Computed values

Ir₆MnRh (space group P4/mmm, tetragonal) by r²SCAN -> net moment 0.00 μB per atom
KLi2CeCl6 (space group R3) by r²SCAN+U -> net moment 0.10 μB per atom